Computed values

CsRbSnS3 [C2/m, monoclinic] was studied in r2SCAN+rVV10, where its elastic constant C$_{46}$ equals -0.8 GPa.

Within r2SCAN meta-GGA, Y2CoGe2 [C2/m] is found to have an elastic constant C$_{44}$ of 64.9 GPa, an elastic constant C$_{55}$ of 57.5 GPa, an elastic constant C$_{66}$ of 72.6 GPa, an elastic constant C$_{15}$ of 2.6 GPa, an elastic constant C$_{25}$ of 0.6 GPa and an elastic constant C$_{35}$ of 4.8 GPa.

Within r2SCAN meta-GGA, GaTa$_2$Hf [Cmcm] is found to have an elastic constant C$_{44}$ of 70.8 GPa, an elastic constant C$_{55}$ of 109 GPa and an elastic constant C$_{66}$ of 60.4 GPa.

Y2CuB2 [Cmmm] was studied in r2SCAN meta-GGA, where its elastic constant C$_{11}$ equals 265 GPa, its elastic constant C$_{12}$ equals 55.7 GPa, its elastic constant C$_{13}$ equals 27.6 GPa, its elastic constant C$_{22}$ equals 127 GPa, its elastic constant C$_{23}$ equals 84.1 GPa and its elastic constant C$_{33}$ equals 172 GPa.

Co$_3$La$_4$C$_5$ [C2/m] was studied in r2SCAN meta-GGA, where its elastic constant C$_{11}$ equals 178 GPa, its elastic constant C$_{12}$ equals 48.4 GPa, its elastic constant C$_{13}$ equals 102 GPa, its elastic constant C$_{22}$ equals 162 GPa, its elastic constant C$_{23}$ equals 49.7 GPa and its elastic constant C$_{33}$ equals 114 GPa.

Within r2SCAN+rVV10, C12H14N4O4Zn [C2/c] is found to have an elastic constant C$_{11}$ of 18.7 GPa, an elastic constant C$_{12}$ of 13.4 GPa, an elastic constant C$_{13}$ of 13.1 GPa, an elastic constant C$_{22}$ of 23.8 GPa, an elastic constant C$_{23}$ of 20.7 GPa and an elastic constant C$_{33}$ of 25.0 GPa.

Within r2SCAN meta-GGA, RhSr$_3$NaO$_6$ [R$\bar{3}$c] is found to have an elastic constant C$_{11}$ of 176 GPa, an elastic constant C$_{12}$ of 80.9 GPa, an elastic constant C$_{13}$ of 58.0 GPa, an elastic constant C$_{33}$ of 184 GPa, an elastic constant C$_{44}$ of 51.7 GPa and an elastic constant C$_{14}$ of -3.4 GPa.

Ca2NbWO6 [P21/c] was studied in r2SCAN+U, where its elastic constant C$_{11}$ equals 261 GPa, its elastic constant C$_{12}$ equals 161 GPa, its elastic constant C$_{13}$ equals 92.2 GPa, its elastic constant C$_{22}$ equals 295 GPa, its elastic constant C$_{23}$ equals 95.5 GPa and its elastic constant C$_{33}$ equals 332 GPa.

IrPdF$_6$ [R$\bar{3}$] was studied in r2SCAN meta-GGA, where its elastic constant C$_{15}$ equals -4.8 GPa.

Bi$_{12}$O$_{16}$F$_5$ [P$\bar{1}$] was studied in r2SCAN meta-GGA, where its elastic constant C$_{45}$ equals -2.3 GPa, its elastic constant C$_{46}$ equals 1.4 GPa and its elastic constant C$_{56}$ equals 12.0 GPa.

Within r2SCAN+rVV10, Li$_2$HPO$_3$·H$_2$O [P2$_1$/c] is found to have an elastic constant C$_{44}$ of 14.6 GPa, an elastic constant C$_{55}$ of 13.5 GPa, an elastic constant C$_{66}$ of 33.3 GPa, an elastic constant C$_{15}$ of -5.1 GPa, an elastic constant C$_{25}$ of -2.5 GPa and an elastic constant C$_{35}$ of -6.4 GPa.

Within r2SCAN+rVV10, C$_9$H$_{10}$NO$_{12}$Tb [P$\bar{1}$] is found to have an elastic constant C$_{11}$ of 94.4 GPa, an elastic constant C$_{12}$ of 13.6 GPa, an elastic constant C$_{13}$ of 21.4 GPa, an elastic constant C$_{22}$ of 28.1 GPa, an elastic constant C$_{23}$ of 26.0 GPa and an elastic constant C$_{33}$ of 54.1 GPa.

AlZnLa [C2/m] was studied in r2SCAN meta-GGA, where its elastic constant C$_{44}$ equals 48.9 GPa, its elastic constant C$_{55}$ equals 24.9 GPa, its elastic constant C$_{66}$ equals 51.3 GPa, its elastic constant C$_{15}$ equals 3.9 GPa, its elastic constant C$_{25}$ equals -0.8 GPa and its elastic constant C$_{35}$ equals 13.8 GPa.

Pt$_2$Pd$_7$Fe$_2$ [P$\bar{1}$] was studied in r2SCAN meta-GGA, where its elastic constant C$_{24}$ equals 12.3 GPa, its elastic constant C$_{25}$ equals -11.1 GPa, its elastic constant C$_{26}$ equals 29.0 GPa, its elastic constant C$_{34}$ equals 3.5 GPa, its elastic constant C$_{35}$ equals 25.9 GPa and its elastic constant C$_{36}$ equals -6.5 GPa.

MoWSe$_4$ [P$\bar{3}$m1] was studied in r2SCAN+rVV10, where its elastic constant C$_{11}$ equals 194 GPa, its elastic constant C$_{12}$ equals 44.0 GPa, its elastic constant C$_{13}$ equals 11.1 GPa, its elastic constant C$_{33}$ equals 48.5 GPa, its elastic constant C$_{44}$ equals 15.9 GPa and its elastic constant C$_{14}$ equals 0.0 GPa.

Ba$_6$SrZrB$_6$O$_{18}$ [R$\bar{3}$] was studied in r2SCAN meta-GGA, where its elastic constant C$_{15}$ equals 5.4 GPa.

Cu$_2$NiY$_2$ [C2/m] was studied in r2SCAN meta-GGA, where its elastic constant C$_{11}$ equals 77.9 GPa, its elastic constant C$_{12}$ equals 62.8 GPa, its elastic constant C$_{13}$ equals 51.7 GPa, its elastic constant C$_{22}$ equals 113 GPa, its elastic constant C$_{23}$ equals 75.4 GPa and its elastic constant C$_{33}$ equals 98.9 GPa.

Within r2SCAN+rVV10, Sn$_4$AsTeSe$_2$ [P2/m] is found to have an elastic constant C$_{46}$ of 18.1 GPa.

Within r2SCAN meta-GGA, Sr3Al2Ge2 [Immm] is found to have an elastic constant C$_{44}$ of 27.9 GPa, an elastic constant C$_{55}$ of 29.7 GPa and an elastic constant C$_{66}$ of 35.3 GPa.

Bi$_2$OS$_2$ [Cmc2$_1$] was studied in r2SCAN meta-GGA, where its elastic constant C$_{44}$ equals 22.4 GPa, its elastic constant C$_{55}$ equals 27.7 GPa and its elastic constant C$_{66}$ equals 33.5 GPa.

Within r2SCAN+rVV10, Sc$_3$Cu$_2$CsTe$_6$ [C2/m] is found to have an elastic constant C$_{46}$ of -0.4 GPa.

Within r2SCAN meta-GGA, ν-DyBO3 [P-1] is found to have an elastic constant C$_{44}$ of 43.9 GPa, an elastic constant C$_{55}$ of 71.5 GPa, an elastic constant C$_{66}$ of 59.6 GPa, an elastic constant C$_{14}$ of 4.4 GPa, an elastic constant C$_{15}$ of -51.1 GPa and an elastic constant C$_{16}$ of -52.7 GPa.

Within r2SCAN meta-GGA, K3CoO2 [Pnma] is found to have an elastic constant C$_{11}$ of 46.7 GPa, an elastic constant C$_{12}$ of 22.0 GPa, an elastic constant C$_{13}$ of 26.2 GPa, an elastic constant C$_{22}$ of 39.7 GPa, an elastic constant C$_{23}$ of 21.5 GPa and an elastic constant C$_{33}$ of 39.9 GPa.

superhydrous phase B (Mg$_{10}$Si$_3$O$_{18}$H$_4$) [Pnnm] was studied in r2SCAN meta-GGA, where its elastic constant C$_{11}$ equals 282 GPa, its elastic constant C$_{12}$ equals 69.2 GPa, its elastic constant C$_{13}$ equals 95.3 GPa, its elastic constant C$_{22}$ equals 312 GPa, its elastic constant C$_{23}$ equals 76.7 GPa and its elastic constant C$_{33}$ equals 292 GPa.